r2SCAN+rVV10//rev-vdW-DF2 predicts that the sublimation Ta2(C3H9NSi)2(NMe2)6(s) → Ta2(C3H9NSi)2(NMe2)6(g) (C3H9NSi has SMILES C[Si](C)(C)[N-2]) (molecular crystal, space group P-1, 6 formula units per primitive cell) (remark: the same calculation in rev-vdW-DF2 missed its lab check on differences between like compounds) has a static energy of sublimation ΔE_sub, phonons and molecular vibrations excluded of 144.5 kJ mol⁻¹ and an enthalpy of sublimation at 298 K, estimated as the static sublimation energy minus 2RT of 139.6 kJ mol⁻¹.
rev-vdW-DF2 gives the sublimation 1/2 Cu2(C6H6F9O3P)4(O2CCF3)2(s) → CuC14F21H12O8P2(g) (C6H6F9O3P has SMILES FC(F)(F)COP(OCC(F)(F)F)OCC(F)(F)F) (ordered representation of a disordered molecular crystal, in space group P21/c, primitive cell containing 2 formula units) (remark: this method missed its lab check on differences between like compounds; this functional's sublimation energies depend on the pseudopotentials) a static energy of sublimation ΔE_sub, phonons and molecular vibrations excluded of 180.9 kJ mol⁻¹ and a molar sublimation enthalpy Δ_subH_m(298 K) of 175.8 kJ mol⁻¹.
rev-vdW-DF2 predicts that solid Re(C7H11)(CO)3 (C7H11 has SMILES C=C(C)[CH-]C(=C)C) (molecular crystal, space group P21/m, Z = 2 in the primitive cell, hypothetical structure based on the Mn analogue) (remark: this method missed its lab check on differences between like compounds; this functional's sublimation energies depend on the pseudopotentials) has a static energy of sublimation ΔE_sub, phonons and molecular vibrations excluded of 97.1 kJ mol⁻¹, a molar sublimation enthalpy Δ_subH_m(298 K) of 92.0 kJ mol⁻¹, an energy cost of breaking up the lattice into free molecules without geometry relaxation of 98.0 kJ mol⁻¹ and an intramolecular energy change on going from the crystal conformation to the relaxed gas-phase conformation of -0.9 kJ mol⁻¹.
r2SCAN-D4//rev-vdW-DF2 predicts that solid Mo(C11H19N2)2(NtBu)Cl2 (C11H19N2 has SMILES CC(C)(C)c1cc(C(C)(C)C)[n-]n1) (molecular crystal, space group P21/c, 4 formula units per primitive cell, an ordered model of a disordered crystal) (remark: the same calculation in rev-vdW-DF2 missed its lab check on differences between like compounds) has a static energy of sublimation ΔE_sub, phonons and molecular vibrations excluded of 147.9 kJ mol⁻¹, an enthalpy of sublimation at 298 K, estimated as the static sublimation energy minus 2RT of 143.0 kJ mol⁻¹ and a D4 term of the sublimation energy excluding zero-point and thermal effects of 101.6 kJ mol⁻¹.
r2SCAN-D4//rev-vdW-DF2 predicts that solid Cr(C7H5F3)(C7H5N) (C7H5F3 has SMILES FC(F)(F)c1ccccc1, C7H5N has SMILES N#Cc1ccccc1) (molecular solid, P21/c, 4 f.u. per primitive cell) (remark: the same calculation in rev-vdW-DF2 missed its lab check on differences between like compounds) has a static energy of sublimation ΔE_sub, phonons and molecular vibrations excluded of 106.0 kJ mol⁻¹, a molar sublimation enthalpy Δ_subH_m(298 K) of 100.7 kJ mol⁻¹ and a D4 term of the sublimation energy excluding zero-point and thermal effects of 57.3 kJ mol⁻¹.
PBE0-D4//rev-vdW-DF2 gives solid Fe(C10H14N)2 (C10H14N has SMILES c1cc[c-](CN2CCCC2)c1) (molecular crystal, space group Pbcn, 4 formula units per primitive cell) (remark: the same calculation in rev-vdW-DF2 missed its lab check on differences between like compounds) a static energy of sublimation ΔE_sub, phonons and molecular vibrations excluded of 129.6 kJ mol⁻¹, an enthalpy of sublimation at 298 K, estimated as the static sublimation energy minus 2RT of 124.7 kJ mol⁻¹ and a D4 term of the sublimation energy excluding zero-point and thermal effects of 145.6 kJ mol⁻¹.
PBE0-D4//rev-vdW-DF2 gives the sublimation 1/2 Zn2(C6H14O2PSe2)4(s) → ZnC12H28O4P2Se4(g) (C6H14O2PSe2 has SMILES CC(C)OP(=[Se])([Se-])OC(C)C) (molecular solid, C2/c, 2 f.u. per primitive cell) (remark: the same calculation in rev-vdW-DF2 missed its lab check on differences between like compounds) a static energy of sublimation ΔE_sub, phonons and molecular vibrations excluded of 146.8 kJ mol⁻¹ and an enthalpy of sublimation at 298 K, estimated as the static sublimation energy minus 2RT of 141.8 kJ mol⁻¹.
rev-vdW-DF2 gives solid Fe2(C4H8Se2)(CO)6 (C4H8Se2 has SMILES CC(C[Se-])C[Se-]) (molecular crystal, space group Pnma, 4 formula units per primitive cell) (remark: this method missed its lab check on differences between like compounds; this functional's sublimation energies depend on the pseudopotentials) a static energy of sublimation ΔE_sub, phonons and molecular vibrations excluded of 105.8 kJ mol⁻¹, a molar sublimation enthalpy Δ_subH_m(298 K) of 101.3 kJ mol⁻¹, an energy cost of breaking up the lattice into free molecules without geometry relaxation of 110.7 kJ mol⁻¹ and an intramolecular energy change on going from the crystal conformation to the relaxed gas-phase conformation of -4.9 kJ mol⁻¹.
PBE0-D4//rev-vdW-DF2 predicts that solid Hf(C7H14NO)4 (C7H14NO has SMILES CC(C)N=C([O-])C(C)C) (molecular crystal, space group P-1, Z = 4 in the primitive cell, hypothetical structure based on the Zr analogue) (remark: the same calculation in rev-vdW-DF2 missed its lab check on differences between like compounds) has a static energy of sublimation ΔE_sub, phonons and molecular vibrations excluded of 124.3 kJ mol⁻¹, an enthalpy of sublimation at 298 K, estimated as the static sublimation energy minus 2RT of 119.4 kJ mol⁻¹ and a D4 term of the sublimation energy excluding zero-point and thermal effects of 151.2 kJ mol⁻¹.
rev-vdW-DF2 predicts that solid Mo(iPr-amd)(C3H7N)Cl3 (C3H7N has SMILES CC(C)[N-2]) (hypothetical P21/c molecular crystal with the packing of its W counterpart, primitive cell with Z = 8, disorder represented by an ordered model) (remark: this method missed its lab check on differences between like compounds; this functional's sublimation energies depend on the pseudopotentials) has a static energy of sublimation ΔE_sub, phonons and molecular vibrations excluded of 132.5 kJ mol⁻¹, an enthalpy of sublimation at 298 K, estimated as the static sublimation energy minus 2RT of 127.5 kJ mol⁻¹, an energy cost of breaking up the lattice into free molecules without geometry relaxation of 139.6 kJ mol⁻¹ and an intramolecular energy change on going from the crystal conformation to the relaxed gas-phase conformation of -7.2 kJ mol⁻¹.
r2SCAN+rVV10//rev-vdW-DF2 predicts that solid Mo(C13H28N3)(NtBu)2Cl (C13H28N3 has SMILES CC(C)N=C([N-]C(C)C)N(C(C)C)C(C)C) (molecular crystal, space group P-1, Z = 2 in the primitive cell, hypothetical structure based on the W analogue) (remark: the same calculation in rev-vdW-DF2 missed its lab check on differences between like compounds) has a static energy of sublimation ΔE_sub, phonons and molecular vibrations excluded of 142.1 kJ mol⁻¹ and an enthalpy of sublimation at 298 K, estimated as the static sublimation energy minus 2RT of 137.1 kJ mol⁻¹.
r2SCAN+rVV10//rev-vdW-DF2 gives solid Ir(C10H16)(C5Me5) (C10H16 has SMILES CC1=C(C)C(C)C(C)=C1C) (molecular crystal, space group Pbca, 8 formula units per primitive cell, hypothetical packing copied from the Rh analogue) (remark: the same calculation in rev-vdW-DF2 missed its lab check on differences between like compounds) a static energy of sublimation ΔE_sub, phonons and molecular vibrations excluded of 110.2 kJ mol⁻¹ and an enthalpy of sublimation at 298 K, estimated as the static sublimation energy minus 2RT of 105.3 kJ mol⁻¹.